DFT results

According to GW (G0W0 from PBE), ordered Sn$_{0.5}$Ge$_{0.5}$O$_2$ (I4$_1$/a) has a calculated band-gap energy of 2.41 eV.
At the PBE level, Hf$_2$TiN$_3$ (P$\bar{3}$m1) shows a heat of formation of -1.71 eV atom⁻¹.